Ca2Ni2Ag (Immm) | r²SCAN | cell volume per atom 19.5 Å^3/atom